DFT results

Compound, Symmetry, System, Functional, Result
Ti2Ru3Al, P4/mmm, "(101) surface, 8.6 Å film", GGA-PBEsol, surface energy σ 3.08 J/m^2
InBa5Si2, "I4/mcm, tetragonal", -, r2SCAN+rVV10, density of states within about 0.4 eV of the Fermi energy 0.807 states/eV per atom